When the (1 0 0) face of Sc₂Ti₂Ge₂N (I4/mmm) (film 4.0 angstroms in thickness) is calculated with r2SCAN, the surface energy σ is 1.65 J/m2.